Crystal & Symmetry & System & Theory & Remark & Result \\
\hline
Cu3SbTe4 & I-42m & +3% (001) biaxial strain & r²SCAN & - & electronic DOS in a window of about ±0.2 eV centered on the Fermi energy 0.319 states/eV per atom; strain energy 9.187 meV/atom; ⟨σ∥⟩ (tension positive) 1.757 GPa \\
Mn2FeCo4Ni5 & Pmm2 & - & r²SCAN & doubtful: it includes the strain energy of another functional's geometry & formation energy -0.06 eV per atom \\
SrCr2O5 & P21/m & - & GGA-PBEsol & - & bulk modulus B 70 GPa \\
Cd2Hg3S2Te3 & Cm & - & MGGAC & - & average electron effective mass 0.09 m0 \\